First-principles data

DD-PBE0 on HSE06 geometries run on corundum (Al2O3), Cu_i, charge +2, spin 1/2, about Ci symmetry finished: total net spin on aluminum atoms = 0.00 electrons, total net spin on copper atoms = 0.74 electrons, total net spin on oxygen atoms = 0.26 electrons
r2SCAN on HSE06 geometries run on wurtzite AlN (P63mc), Al_N, charge -1, spin 1/2, about Cs symmetry finished: total net spin on aluminum atoms = 0.73 electrons, total net spin on nitrogen atoms = 0.27 electrons
HSE06 run on alpha-quartz SiO2 (P3221), Al on Si's site next to interstitial H, charge +1, spin 1/2, about C1 symmetry (remark: HSE06, which gave the structure, may spread the hole too far) finished: total net spin on aluminum atoms = -0.01 electrons, total net spin on hydrogen atoms = 0.00 electrons, total net spin on oxygen atoms = 1.03 electrons, total net spin on silicon atoms = -0.02 electrons
r2SCAN on HSE06 geometries run on rutile SnO2, Al_Sn–Va_O, charge +2, spin 1/2, about Cs symmetry finished: total net spin on aluminum atoms = -0.01 electrons, total net spin on oxygen atoms = 1.03 electrons, total net spin on tin atoms = -0.02 electrons
r2SCAN on HSE06 geometries run on anatase TiO2 (I41/amd), Al on Ti's site, charge +1, spin 1, about Cs symmetry (remark: a lower, rearranged state exists) finished: total net spin on aluminum atoms = -0.01 electrons, total net spin on oxygen atoms = 2.13 electrons, total net spin on titanium atoms = -0.12 electrons
r2SCAN on HSE06 geometries run on hexagonal La2O3, Al_La, charge -1, spin 1/2, about Cs symmetry (remark: the cell is far too small for this state) finished: total net spin on aluminum atoms = 0.00 electrons, total net spin on lanthanum atoms = 0.56 electrons, total net spin on oxygen atoms = 0.44 electrons
PBEsol on HSE06 geometries run on InGaZnO4 (P2/m), Al_Ga–O_i, Ga and Zn ordered in rows, charge +1, spin 1/2, about Cs symmetry finished: total net spin on aluminum atoms = 0.00 electrons, total net spin on gallium atoms = 0.00 electrons, total net spin on indium atoms = 0.01 electrons, total net spin on oxygen atoms = 0.98 electrons, total net spin on zinc atoms = 0.01 electrons
PBEsol on HSE06 geometries run on m-HfO2, Al_Hf–N_O, charge +3, spin 1/2, on the O site with 3 Hf at a mean 2.08 Å, about C1 symmetry finished: total net spin on aluminum atoms = 0.01 electrons, total net spin on hafnium atoms = 0.05 electrons, total net spin on nitrogen atoms = 0.51 electrons, total net spin on oxygen atoms = 0.43 electrons
r2SCAN on HSE06 geometries run on alpha-GaN, Al_Ga–Va_Ga, charge -1, spin 1, about C1 symmetry finished: total net spin on aluminum atoms = 0.00 electrons, total net spin on gallium atoms = -0.04 electrons, total net spin on nitrogen atoms = 2.04 electrons
r2SCAN on HSE06 geometries run on β-Si3N4, Al_Si–C_Si, charge 0, spin 1/2, about C1 symmetry finished: total net spin on aluminum atoms = 0.00 electrons, total net spin on carbon atoms = 0.00 electrons, total net spin on nitrogen atoms = 0.99 electrons, total net spin on silicon atoms = 0.01 electrons
PBEsol on HSE06 geometries run on β-Ga2O3 (C2/m), Al on Ga's site next to a vacancy of Ga, charge -1, spin 1, on the Ga site with 4 O at a mean 1.84 Å and the Ga site with 4 O at a mean 1.84 Å, about C2h symmetry finished: total net spin on aluminum atoms = 0.00 electrons, total net spin on gallium atoms = -0.03 electrons, total net spin on oxygen atoms = 2.03 electrons
HSE06 run on wurtzite ZnO (P63mc), Al_Zn–Va_Zn, charge +1, spin 1, about Cs symmetry finished: total net spin on aluminum atoms = 0.00 electrons, total net spin on oxygen atoms = 1.96 electrons, total net spin on zinc atoms = 0.04 electrons